Computed values

| crystal | symmetry | case | functional | remark | result |
|---|---|---|---|---|---|
| fluorinated Y₂O₃(111) surface of the bixbyite phase at a F coverage of 3.1 nm⁻² | - | reaction Y* + 3 F* + HNMe2(g) → Y vacancy + YF2(NMe2)(g) + HF(g) at a top Y atom (originally bonded to 3 O and 3 F), lateral cell area of 1.94 nm² | rev-vdW-DF2//r2SCAN+rVV10 | r2SCAN+rVV10 missed its lab check on which materials etch | net reaction energy per atom removed 9.20 eV |
| O_i near the SiO₂/4H-SiC interface, polar (0001) and (000-1) faces | - | 4.6 Å into the 4H-SiC from interface 1, the Si face, (0001), of 4H-SiC against SiO2, bonded to 1 C + 1 Si at charge 0, bonded to 3 Si at charge -2, Fermi level at the VBM of 4H-SiC, against O2 molecules | r2SCAN | one site in one model; not checked against measurements | defect formation energy in charge state 0 0.35 eV; defect formation energy in charge state -2 5.26 eV |
| the gas-phase oxidative addition Ir(hfac)(CO)2 + HCl → IrH(hfac)Cl(CO)2 | - | hfac: hexafluoroacetylacetonate | PBE0-D3(BJ)//ωB97X-D3(BJ) | the same calculation in ωB97M-V missed its lab check on transition metals' reaction enthalpies | enthalpy of reaction at 298 K -39.5 kJ/mol |
| surface decomposition of CH₂OH* to HCHO* + H* on the Al termination of Ni₂Al₃(10-11) | - | - | r2SCAN+rVV10//rev-vdW-DF2 | not checked against measurements | reaction energy E_rxn, non-interacting separate adsorbates -0.81 eV |
| clean mixed-dimer GaP(001)-2×4 | - | reaction Sb(CH3)3(g) → Sb(CH3)2* + CH3* (dissociative adsorption; Sb(CH3)2 goes to the P atom and CH3 to the Ga atom) at the two atoms of one dimer (bare Ga and bare P), periodic cell with a 2.36 nm² cross section | r2SCAN+rVV10 | this method missed its lab check on barriers | barrier height ΔE‡ referenced to the adsorbed reactant state 1.61 eV; energy of the activated complex with the isolated reactants taken as zero 0.65 eV; ΔE‡_rev 1.86 eV |
| cleavage of the Si-N bond in Si(NH₂)F₂-N(SiH₃)₂ (Si3N4 cluster model) by aqueous HF in the presence of HCl | - | associative reaction path, 1 M etchant as a preformed complex, 3 added explicit waters | r2SCAN-D4/SMD//B3LYP-D4 | this method missed its lab check | Gibbs free energy of the fourth intermediate (adduct) relative to the separated reactants at 25 °C -75.2 kJ/mol; G_rel of the product complex (25 °C, reference: infinitely separated reactants) -84.4 kJ/mol |
| reaction HI* → H* + I* on Mo(110) precovered with 1.7 PhEt per nm² | - | 1.75 nm² cell, PhEt: ethylbenzene | harmonic transition-state theory on RPBE//rev-vdW-DF2 | the search may have missed a lower arrangement of the layer; the saddle is mainly another motion than the bond's breaking | lg(k_fwd/s⁻¹) at 200 °C 12.3; lg(k_fwd/s⁻¹) at 300 °C 12.3; lg(k_fwd/s⁻¹) at 400 °C 12.4; lg(k_rev/s⁻¹) at 300 °C, site-normalised, unit coverages -9.4 |
| monoclinic ZrO2 | P21/c | Pt on Zr's site, charge +2, spin 1, about C1 symmetry, nucleus: Zr with 7 O at 2.06 to 2.26 Å, 4.33 Å from the atom with the most spin | HSE06 | hardly checked against measurements for such a metal; a lower, rearranged state exists; the isotropic part is numerically unsure by about 3 MHz; the isotropic part lacks core polarization | smallest-magnitude principal value of the ⁹¹Zr hyperfine tensor -4.28 MHz; intermediate-magnitude principal value of the ⁹¹Zr hyperfine tensor -4.34 MHz; largest-magnitude principal value of the ⁹¹Zr hyperfine tensor -7.86 MHz |
| amorphous In-Ga-Zn oxide (In:Ga:Zn = 2:3:1) | - | Ga atom (with a share of the trapped electrons; neighbours O at 1.87, 1.89 and 1.90 Å; nearest metal Ga at 2.60 Å; 1.55 Å from the defect) at an O vacancy with one H 2.1 Å away (charge -1; as H on metal; the missing O was bonded to 1 In and 2 Ga; the metals nearest to the vacant site are Ga at 1.6 Å, Ga at 1.6 Å, In at 2.3 Å, Ga at 3.5 Å and Ga at 3.8 Å) | LAK on r2SCAN geometries | such values missed their lab check; a learned potential made the glass; metals trap two of the electrons, and in HSE06 such forms are almost never as stable as charge +1 | ⁷¹Ga QCC (C_Q) -8.6 MHz; asymmetry ηQ of the quadrupole coupling tensor 0.57 |
| vanadium mononitride | P-6m2 | Fᵢ, lowest-energy site, F coordinated by 3 V and 6 N, F from HF with H₂ as by-product | r2SCAN+rVV10 on rescaled r2SCAN geometries | not checked against measurements | dissolution energy neglecting zero-point vibrations 4.69 eV; impurity solution energy after r2SCAN zero-point correction 4.71 eV |
| reaction Ta(HN(CH3)2)(N(CH3)2)4(NH2)* → Ta(N(CH3)2)4(NH2)* + HN(CH3)2* on N-terminated ε-TaN(10-11) | - | - | rev-vdW-DF2 | this method puts whole depositions too far uphill | reaction energy E_rxn, non-interacting separate adsorbates -2.76 eV |
| substitutional Ga on one Al site 2.9 Å below the Al-terminated NiAl(100) surface | - | - | BEEF-vdW on rescaled rev-vdW-DF2 geometries | the same calculation in rev-vdW-DF2 missed its lab check on pure metals; the clean slab may be magnetic | substitution energy of Ga for Al (Ga referenced to gas-phase GaH₃ minus 3/2 H₂, Al to solid Al) -0.74 eV |
| alpha-cristobalite SiO₂ (101) surface carrying 4.9 × 10¹⁴ single silanols/cm² | - | band of the bend of CH bonded to two C and Ir (the highest in wavenumber of 5 such; 3 modes per cell) at the reacting site after the step O-H* + Ir(MeCp)(chd) → O-Ir(chd)* + MeCpH (chd = 1,3-cyclohexadiene), lateral cell size 1.6 nm² | r2SCAN+rVV10 | the product may have lower forms | contribution of the assigned motion to the band 60 % |
| tungsten silicide | I4/mmm | C11b phase, under uniaxial tensile stress along [111] | r2SCAN | past the first instability in r2SCAN | length of the most stretched Si–Si bond at 12.5% tensile strain 2.915 Å; length of the most stretched Si–Si bond at 15% tensile strain 2.974 Å; length of the most stretched Si–Si bond at 17.5% tensile strain 3.075 Å; length of the most stretched Si–Si bond at 18.1% tensile strain 3.106 Å; length of the most stretched Si–Si bond at 18.8% tensile strain 3.137 Å; length of the most stretched Si–Si bond at 19.4% tensile strain 3.175 Å |
| monoclinic arsenic(III) selenide | P2₁/c | Pt_As, occupying 4e with 3 Se neighbours at an average 2.42 Å | r2SCAN+rVV10 | - | Bader charge of the Pt atom in charge state +1 0.13 e; Bader charge of the Pt atom in charge state 0 0.13 e; Bader charge of the Pt atom in charge state -1 -0.01 e; Bader charge of the Pt atom in charge state -3 -0.14 e |
| surface decomposition of SiH₂I₂* to SiHI₂* + H* on the Si termination of NbSi₂(10-12) | - | - | rev-vdW-DF2 | this method missed its lab check; an adsorbate has partly split; the barrier may be far too high, as the top wasn't joined to the reactant; it probably has a faster way to split; no saddle, as the path falls straight to the products; further bonds break past the saddle | top of the proposed energy profile, referenced to the adsorbed reactant 0.44 eV |
| fluorinated (001)-oriented m-HfO₂ slab with 7.6 bridge-bonded F atoms per nm² | - | Si atom (in SiH3; bonded to 3 H, and to O of the surface) of reacted trisilylamine (split into H6NSi2 (on Hf) and SiH3 (on O)), adsorbed at a surface density of 0.95 × 10¹⁴ per cm² | r2SCAN+rVV10 | one of several forms of this termination; the surface is metastable, as it has a lower form; other products may be lower | distance from Si to its nearest bonded H neighbour 1.47 Å; longest Si-H bond distance 1.51 Å; length of the Si-O bond to the substrate 1.66 Å; Δz above the uppermost heavy atom of the adsorbate-free surface 1.3 Å |
| Si–Sn oxidation reaction between HO₂⁻ and the SiH₂(OH)–SnH₃ molecular cluster model of SiGeSn in aqueous solution | - | 3 additional explicit water molecules, 1 M etchant, stepwise oxidation | B3LYP-D4/C-PCM | this method missed its lab check | ΔG at 25 °C from the lower to the upper of the two points defining the ωB97M-V barrier 45.3 kJ/mol |
| Zr-substituted In₂O₃ (Ia-3, 1.56% of In atoms replaced, dopant density 4.8×10²⁰ cm⁻³) | - | ordered neutral dopants, site CN = 6 (O neighbors), undoped-host lattice (r2SCAN), site sym. 2, w/o SOC | TASK on r2SCAN geometries | the same calculation in HSE06 missed its lab check; another form is close in energy, and other methods may prefer it | theoretical change in Eg with doping (host-like valence edge to host-like conduction edge) 0.030 eV |
| Mo_i (intralayer) in free-standing monolayer 2H-WS₂ | - | - | r2SCAN+rVV10 | the same atoms are lower as another defect; such values missed their lab check | donor level (+/0) above Ev 0.11 eV; donor level (+/0) below Ec 1.86 eV; (+1/0) transition level referenced to vacuum -5.84 eV; acceptor level (0/−) above Ev 2.13 eV; acceptor level (0/−) below Ec -0.16 eV; (0/-1) transition level referenced to vacuum -3.82 eV |
| Si-decorated Σ5 (210)[001] symmetric tilt grain boundary in bcc W | - | taking the place of tungsten atoms, 1.11 solute atoms per square nanometre | LAK + Landauer transport | the same calculation in r2SCAN missed its lab check on pure metals' clean boundaries; the functionals differ widely on the added resistance; may not be converged | added area-specific resistance vs. the undoped boundary 0.14 fΩ m²; AR 1.73 fΩ m²; average reflection probability R 56.4 %; areal Landauer conductance 0.3257 ×10¹⁵ S/m² |
| a-Ga₂O₃ | - | O atom (bonded to 3 Ga; 2.44 Å from the defect) at an O vacancy with one H 2.6 Å away (charge -1; as H on metal; the missing O was bonded to 4 Ga; the metals nearest to the vacant site are Ga at 1.5 Å, Ga at 1.8 Å, Ga at 2.3 Å, Ga at 2.3 Å and Ga at 3.3 Å) | LAK on r2SCAN geometries | such values missed their lab check; a learned potential made the glass; metals trap two of the electrons | ¹⁷O C_Q 7.09 MHz |
| wurtzite Al0.67Sc0.33N with Mg on 2.08% of the cation sites and Si on 2.08% of the cation sites | - | stress-free, one quasi-random Al30Sc16SiMgN48 cell | HSE06 on r2SCAN+rVV10 geometries | this method missed its lab check | theoretical energy gap (counting any defect levels) 4.64 eV |
| amorphous In-Ga-Zn oxide (In:Ga:Zn = 2:1:2) | - | In atom (neighbours O at 2.08, 2.13, 2.16, 2.17 and 2.19 Å; nearest metal Ga at 3.07 Å; 2.22 Å from the defect) at an O vacancy with one H 3.3 Å away (charge 0; as H on metal; the missing O was bonded to 1 In, 1 Ga and 1 Zn; the metals nearest to the vacant site are In at 1.7 Å, Zn at 2.1 Å, In at 2.2 Å, Ga at 3.4 Å and In at 3.5 Å) | r2SCAN | not checked against measurements; a learned potential made the glass; this method's Ga and In couplings were 30 to 70% too small in two measured radicals; the isotropic part lacks core polarization; this form is never the stable one in HSE06 | Fermi contact term for ¹¹⁵In 325 MHz; A_min(¹¹⁵In) (hyperfine principal value of smallest magnitude) 300 MHz; intermediate-magnitude principal value of the ¹¹⁵In hyperfine tensor 301 MHz; largest-magnitude principal value of the ¹¹⁵In hyperfine tensor 372 MHz |
| interstitial N₂ in an amorphous In–Ga–Zn oxide with atomic ratio In:Ga:Zn = 10:1:1 | - | mean over sites beside voids | HSE06 | a learned potential made the glass; not checked against measurements; a lower hop is often missed; one hop doesn't show how mobile it is | lowest single-hop diffusion barrier for N₂ (q = 0) 1.31 eV |
| rutile germanium oxide | P4₂/mnm | Mo_Ge, 0 charge state, total spin 1, close to D2h | HSE06 | - | N↑ − N↓ summed over all Ge atoms 0.07 electrons; N↑ − N↓ summed over all Mo atoms 1.57 electrons; N↑ − N↓ summed over all O atoms 0.36 electrons |
| the gas-phase dissociative ionization e⁻ + BMe2(SiMe3) → BMe(SiMe3) + CH3⁺ + 2 e⁻ | - | - | ωB97M-V//ωB97X-D3(BJ) | not checked against measurements | thermodynamic energy threshold E_thr at 0 K 14.03 eV |
| Ir growth on Ir(211) by thermal ALD with (EtCp)Ir(chd)–O₂–H₂ cycles | - | doses: 10 Pa for 2 s then 100 Pa for 10 s then 100 Pa for 10 s, with 5 s purges, chd: 1,3-cyclohexadiene | a mean-field microkinetic model on RPBE//rev-vdW-DF2 (worse than guessing on published processes) | this model missed its lab check; every site acts as a step edge in the model; the precursor already loosens a ligand as it lands; the model has no sink for the precursor's carbon, so any that stays limits growth; etching; that may be false, as this functional puts deposition too far uphill; etching may be this functional's error | net Ir growth per cycle at 300 °C -4600 atoms/nm²; net Ir growth per cycle at 400 °C -23000 atoms/nm² |
| aqueous cleavage of the Si-As bond of SiH2(OH)-AsH2 (a cluster model of arsenic-doped silicon) by acid hydrolysis with H3O⁺ | - | microsolvated by 3 extra waters, 1 mol/L etchant, associative route | PBE0-D3(BJ)/SMD//B3LYP-D4 | this method missed its lab check; the change with temperature is unreliable; probably too high, as the hydronium must stay beside the bond | log10 of the per-bond transition state theory rate in s⁻¹ at 80 °C in 1 M etchant 0.3; log10 of the per-bond transition state theory rate in s⁻¹ at 160 °C in 1 M etchant 0.9 |
| amorphous Ga-Zn oxide (Ga:Zn = 1:2) | - | O atom (bonded to 1 Ga and 3 Zn; 3.34 Å from the defect) at an O vacancy holding one H (charge -1; as H on metal; the missing O was bonded to 1 Ga and 3 Zn; nearest metals Ga at 1.7 Å, Zn at 1.9 Å, Zn at 2.1 Å, Zn at 2.3 Å and Ga at 3.5 Å) | LAK on r2SCAN geometries | such values missed their lab check; a learned potential made the glass; metals trap two of the electrons, and in HSE06 such forms are almost never as stable as charge +1 | ¹⁷O C_Q -2.63 MHz |
| PtAl2 | Fm-3m | Nb migration by the vacancy mechanism, on Al's site, paired with a vacancy of Al | optB86b-vdW on r2SCAN geometries | not checked against measurements; activation energies built on it missed their lab check | 3D migration barrier 1.15 eV; highest transition-state energy among the impurity hops, referenced to the ground-state impurity–vacancy complex 1.15 eV |
| a free-standing (-111) film of 6 cation layers cut from monoclinic (P21/c) ZrO2 | - | with 2 H2O taken up on each face, doped with 1 Ge for Zr per 44 Å² cell, dopants in the middle layers | one-shot HSE06 on r2SCAN+rVV10 orbitals and geometries | not checked against measurements | Ge doping energy ΔE with uptake of GeO₂ (rutile) and release of ZrO₂ (monoclinic) 1.119 eV per Ge |